formula	symmetry	theory	result
ordered Mg0.2Hg0.8S	P3m1	HSE	calculated band gap 0.74 eV
InSbSeS2	P21/m	r²SCAN+rVV10	hole mass (at 5° from [101]) 0.26 m_e; hole mass (along b) 0.68 m_e; hole mass (at 18° from [10−1]) 2.9 m_e